First-principles data

When CuGaGe2O6 (R3) is calculated with SevenNet-l3i5 (machine-learned potential), the volume per atom is 10.2 Å³/atom.